First-principles data

Compound; Symmetry; System; Method; Remark; Result
AgBiSnS4; Imma; Al substituting for Sn, 1 in 4; r2SCAN; -; "lattice constant a 7.660 Å; lattice constant b 7.849 Å; lattice constant c 11.14 Å; mean distance from the doped site to its 6 nearest neighbours 2.475 Å; change in volume per atom -2.892 %"
Ba2MgGa7; P-4m2; -; HSE06; -; "elastic constant C33 81.21 GPa; elastic constant C44 40.03 GPa; Poisson's ratio (Hill average) 0.225"
Mn; R-3m; (0001) surface, 9.9 Å film; vdW-DF-cx; doubtful: it includes the strain energy of another functional's geometry; surface energy 3.37 J/m²
Ta5BGe3; P63/mcm; neutral Ta vacancy (17-fold site), 36-atom cell, from the pure elements; MACE-MPA-0 (machine-learned potential); -; defect formation energy 2.44 eV
CaPtAl₂; R3m, No. 160; -; PET-MAD-S 1.6 (machine-learned potential); -; volume 21.5 Å³ per atom
CdYCu; P-62m; -; PET-MAD-S 1.6 (machine-learned potential); -; "shear modulus (Hill average) 30.21 GPa; Young's modulus (Hill average) 78.89 GPa; elastic constant C11 107.4 GPa; elastic constant C12 35.38 GPa; elastic constant C13 61.52 GPa; elastic constant C33 78.05 GPa"
Co₂PtTe₆; P3̄1m, No. 162; (112̄0) surface, 13.4 Å slab; PET-OMat-S (machine-learned potential); -; surface energy 0.58 J/m²
Ta₂Nb₁₀Sn₃As; Pmmm, No. 47; substitutional magnesium impurity at the tin site (Mg_{Sn}) (next to 10 Nb and 2 Ta), substitution level 1/6; optB88-vdW; doubtful: it includes the strain energy of another functional's geometry; substitution energy 1.30 eV